With PET-OMAD-S (machine-learned potential), we obtain for trigonal MgNaTeI (P3m1, no. 156) a V/N of 33.1 Å³/atom.